## Ca2Pd2Al in Fdd2
DFT (r2SCAN) results
magnitude of e²qQ/h at the Pd site: 174 MHz
highest-frequency Pd NQR line: 50.4 MHz
Vzz at the Al nucleus: -2.25 ×10²¹ V/m²
Al-site field-gradient asymmetry parameter: 0.27
magnitude of e²qQ/h at the Al site: 7.97 MHz
highest-frequency Al NQR line: 2.36 MHz

## Ba1 Ge1 In1 Pd2 in No. 129
DFT (r2SCAN) results
magnitude of e²qQ/h at the In site: 84.7 MHz
highest-frequency In NQR line: 14.1 MHz
Vzz at the Ge nucleus: -1.30 ×10²¹ V/m²
Ge-site field-gradient asymmetry parameter: 0.00
magnitude of e²qQ/h at the Ge site: 6.18 MHz
highest-frequency Ge NQR line: 1.03 MHz

## Ba2 Nb1 O12 Pt3 in No. 5
DFT (r2SCAN) results
magnitude of e²qQ/h at the Nb site: 30.0 MHz
highest-frequency Nb NQR line: 4.78 MHz

## Cu1 Mg4 in No. 87
DFT (r2SCAN) results
magnitude of e²qQ/h at the Cu site: 3.57 MHz
highest-frequency Cu NQR line: 1.79 MHz

## MgZr6Bi in Amm2
DFT (r2SCAN) results
magnitude of e²qQ/h at the Bi site: 103 MHz
highest-frequency Bi NQR line: 17.0 MHz

## F4 Li2 O1 V1 in No. 9
r2SCAN+U results
magnitude of e²qQ/h at the O site: 0.814 MHz
highest-frequency O NQR line: 0.216 MHz

## CaLa2YRu in P4/mmm
DFT (r2SCAN) results
magnitude of e²qQ/h at the Ru site: 26.1 MHz
highest-frequency Ru NQR line: 7.82 MHz

## Ba1 La1 Pd1 Se3 in No. 63
r2SCAN+rVV10 results
magnitude of e²qQ/h at the La site: 10.0 MHz
highest-frequency La NQR line: 2.14 MHz

## Cu2 Ga2 Ir1 Ni1 Ti2 in No. 115
DFT (r2SCAN) results
magnitude of e²qQ/h at the Ni site: 0.601 MHz
highest-frequency Ni NQR line: 0.301 MHz
Vzz at the Ga nucleus: -0.66 ×10²¹ V/m²
Ga-site field-gradient asymmetry parameter: 0.43
magnitude of e²qQ/h at the Ga site: 2.73 MHz
highest-frequency Ga NQR line: 1.41 MHz

## As2 Ba1 Cu4 Sb1 in No. 123
DFT (r2SCAN) results
magnitude of e²qQ/h at the Cu site: 17.8 MHz
highest-frequency Cu NQR line: 8.98 MHz
Vzz at the As nucleus: 5.62 ×10²¹ V/m²
As-site field-gradient asymmetry parameter: 0.00
magnitude of e²qQ/h at the As site: 42.3 MHz
highest-frequency As NQR line: 21.1 MHz

## LaVO4 (lanthanum vanadate) in No. 14
DFT (r2SCAN) results
magnitude of e²qQ/h at the V site: 5.41 MHz
highest-frequency V NQR line: 1.11 MHz

## melilite-type Ca2MgGe2O7
DFT (r2SCAN) results
magnitude of e²qQ/h at the Mg site: 0.314 MHz
highest-frequency Mg NQR line: 0.094 MHz
Vzz at the Ge nucleus: 9.93 ×10²¹ V/m²
Ge-site field-gradient asymmetry parameter: 0.75
magnitude of e²qQ/h at the Ge site: 47.1 MHz
highest-frequency Ge NQR line: 7.48 MHz

## Ca1 P1 Rb1 S4 in No. 11
r2SCAN+rVV10 results
magnitude of e²qQ/h at the Ca site: 1.65 MHz
highest-frequency Ca NQR line: 0.331 MHz
Vzz at the P nucleus: 0.21 ×10²¹ V/m²
P-site field-gradient asymmetry parameter: 0.13

## Br5 Cl2 Mn2 Rb3 in No. 139
r2SCAN+U+rVV10 results
magnitude of e²qQ/h at the Cl site: 11.7 MHz
highest-frequency Cl NQR line: 5.85 MHz

## Cu1 Nb1 Pd1 in No. 187
DFT (r2SCAN) results
magnitude of e²qQ/h at the Pd site: 2.26 MHz
highest-frequency Pd NQR line: 0.679 MHz
Vzz at the Cu nucleus: 2.99 ×10²¹ V/m²
Cu-site field-gradient asymmetry parameter: 0.00
magnitude of e²qQ/h at the Cu site: 15.9 MHz
highest-frequency Cu NQR line: 7.96 MHz

## (N2H6)(AsF3)F2 in Ama2
r2SCAN+rVV10 results
magnitude of e²qQ/h at the N site: 4.33 MHz
highest-frequency N NQR line: 3.32 MHz